Formula  Symmetry  System  Functional  Remark  Result
one Sb atom on free-standing monolayer InSe with one Se vacancy in the upper face  -  where it lands from above  r2SCAN+rVV10  -  Sb Bader charge -0.33 e; Hirshfeld magnetic moment of Sb 0.50 μ_B; net spin moment 1 μ_B; shortest Sb–In interatomic distance 2.75 Å
single Sb adatom on a free-standing pristine 1T-ZrS₂ monolayer  -  where it lands  r2SCAN+rVV10  -  Sb Bader charge 0.87 e; shortest Sb–S interatomic distance 2.57 Å; shortest Sb–Zr interatomic distance 2.82 Å
gaseous antimony tribromide (SbBr3)  -  Sb atom (bonded to 3 Br), isolated molecule  r2SCAN on r2SCAN+rVV10 geometries  -  Bader atomic charge q(Sb) in the electronic ground state 1.33 e; final-state Bader charge of Sb, including the core-hole charge 1.40 e
SiC  P63mc  Sb on Si's site at the single Shockley stacking fault (4,2) on (0001), 6H polytype, Zhdanov numbers counted towards the Si face, charge +1  r2SCAN  -  QTAIM charge of Sb in the site adjacent to the fault plane 1.77 e; distance between antimony and its closest atom, for Sb on the site nearest the fault plane 2.058 Å; Bader charge of Sb far from the fault 1.80 e; d_NN(Sb) far from the fault 2.057 Å
one Sb atom on free-standing graphene with a divacancy whose 4 rim atoms are replaced by N  -  where it lands  r2SCAN+rVV10  -  Sb Bader charge 1.77 e; Hirshfeld magnetic moment of Sb 0.00 μ_B; net spin moment 0 μ_B; shortest Sb–N interatomic distance 2.14 Å
isolated Sb atom on defective free-standing ML 1H-WS₂ (one V_S, upper S sublayer)  -  where it lands from above  r2SCAN+rVV10  -  Sb Bader charge 0.14 e; Hirshfeld magnetic moment of Sb 0.22 μ_B; net spin moment 1 μ_B; shortest Sb–W interatomic distance 2.77 Å
wurtzite zinc oxide  -  Sb_Zn, charge +1, atom: Sb with 4 O at 2.04 to 2.13 Å, part of the defect  r2SCAN  -  ground-state q_Bader(Sb) 1.95 e
one Sb atom on free-standing monolayer h-BN with a single B vacancy  -  where it lands  r2SCAN+rVV10  -  Sb Bader charge 1.69 e; Hirshfeld magnetic moment of Sb 0.00 μ_B; net spin moment 0 μ_B; shortest Sb–N interatomic distance 2.00 Å
antimony interstitial in methylated silica glass (SiCOH) with two methyls per three silicon atoms  -  charge -1, mean over cells' lowest sites  r2SCAN  the glass is a bond-switching model  Sb Bader charge -0.11 e; net spin moment 0 μ_B
interstitial Sb atom in organosilicate glass (SiCOH) with CH3:Si = 1:1  -  charge 0, mean over cells' lowest sites  r2SCAN  the glass is a bond-switching model  Sb Bader charge 0.58 e; net spin moment 1 μ_B
hexagonal Ru (ruthenium)  #194  substitutional Sb on the Ru site at the maximum of the generalized stacking fault energy (GSFE) curve for 1/3[11̄00] slip on the (0001) plane  r2SCAN  -  QTAIM charge of Sb in the site adjacent to the fault plane 0.34 e; distance between antimony and its closest atom, for Sb on the site nearest the fault plane 2.683 Å; Bader charge of Sb far from the fault 0.42 e; d_NN(Sb) far from the fault 2.713 Å; relaxation volume far from the fault 5.8 Å³
InAs  F-43m  Sb on As's site at the intrinsic stacking fault on (111), charge 0  r2SCAN (VASP)  -  QTAIM charge of Sb in the site adjacent to the fault plane -0.5 e; minimum Sb–In separation for the site nearest the fault plane 2.791 Å; Sb off-site displacement (site nearest the fault plane) 0.01 Å; Bader charge of Sb far from the fault -0.5 e; shortest Sb–In bond length far from the fault 2.789 Å; distance of the Sb atom from its ideal site in the bulk-like region far from the fault 0.00 Å